Q: What does rev-vdW-DF2 give for CH₃F(ads) on NiAl(100) with Al termination?
A: The change in zero-point energy upon adsorption is 0.03 eV, the total net Bader charge summed over the adsorbate atoms is -0.13 e, the adsorption-induced work function change at a coverage of one adsorbate per 1.0 nm² is -0.80 eV and the upper end of the adsorbate's harmonic vibrational spectrum is 3094 cm^-1.

Task: estimate the rev-vdW-DF2 result for the reaction TaBr5(g) + 5/3 (CH3)3CNH2(g) → TaN(s) + 5/3 CH3C(CH2)CH3(g) + 1/3 N2(g) + 5 HBr(g) (remark: this method missed its lab check, putting depositions too far uphill).
Answer: reaction energy without zero-point or thermal corrections 3.85 eV, ΔG at 200 °C with each gas at 1 bar 0.27 eV, ΔG at 300 °C with each gas at 1 bar -0.33 eV and ΔG at 400 °C with each gas at 1 bar -0.92 eV

Task: estimate the rev-vdW-DF2 result for a cluster of 5 nickel atoms on hydroxylated monoclinic HfO₂(-111) with terminal and bridging OH densities of 2.3 and 2.3 per nm² (unreacted with the surface) (remark: the same calculation in r2SCAN+rVV10 missed its lab check).
Answer: E_upright/heaped − E_flat -0.42 eV

Task: estimate the HSE06-D3(BJ)//r²SCAN+rVV10 result for the reaction Sr* + 2 F* + 2 PEt3(g) → Sr vacancy + SrF2(PEt3)2(g) at a top Sr atom (originally bonded to 7 F) on SrF₂ (111) surface (1.29 nm² cell) (remark: not checked against measurements).
Answer: net reaction energy per atom removed 4.99 eV

Task: estimate the PBEsol ΔSCF on r²SCAN geometries result for the fluorine-beryllium pair (F_{O}–Be_{Ga}) in β-gallium(III) oxide (#12) (charge 0, on the Ga site with 4 O at 1.84 to 1.87 Å and the O site with 3 Ga at 1.84 to 1.94 Å, atom: Be with 3 O at 1.57 to 1.61 Å, part of the defect) (remark: such values missed their lab check, which had only other elements).
Answer: Be 1s core-level shift with respect to Be_Ga in the -1 charge state 0.67 eV

Q: What does LAK on r²SCAN geometries give for an O atom (bonded to 3 In; 3.37 Å from the defect) at an O vacancy (charge +2; the missing O was bonded to 3 In; nearest metals In at 2.3 Å, In at 2.5 Å, In at 2.8 Å, In at 3.2 Å and In at 3.2 Å) in amorphous indium-zinc oxide (5:1 In:Zn) (remark: such values missed their lab check; a learned potential made the glass)?
A: The electric quadrupole coupling constant C_Q of the O-17 nucleus is 4.39 MHz.

Task: estimate the r²SCAN result for an O atom (bonded to 2 In and 1 Zn; 3.33 Å from the defect) at an O vacancy (charge +2; the missing O was bonded to 2 In and 2 Zn; nearest metals Zn at 2.0 Å, In at 2.2 Å, Zn at 2.3 Å, In at 2.4 Å and In at 3.6 Å) in amorphous indium-zinc oxide (2:1 In:Zn) (remark: such values missed their lab check; a learned potential made the glass; includes a lasting rearrangement of the glass).
Answer: electric quadrupole coupling constant C_Q of the O-17 nucleus 4.50 MHz and ηQ 0.36

Task: estimate the r²SCAN result for nickel on the scandium site in cubic scandia (#206) (on the 8a site with 6 O neighbours at a mean 2.12 Å).
Answer: number of unpaired electrons in the +1 charge state 0.0, number of unpaired electrons in the 0 charge state 1, number of unpaired electrons in the -1 charge state 2, number of unpaired electrons in the -3 charge state 0.0, Ni site-projected magnetic moment inside the PAW augmentation sphere, defect charge 0 0.91 μ_B and Ni site-projected magnetic moment inside the PAW augmentation sphere, defect charge -1 1.67 μ_B